Calculated properties

Formula, Space group, Theory, Remark, LaScAl₂O₆–LuScAl₂O₆ mixing energy (P3̄m1 endmembers as reference) [meV/atom]
Al₄Sc₂LuLaO₁₂, C2/m, DFT-HSE06, doubtful: it includes the strain energy of another functional's geometry, -6.920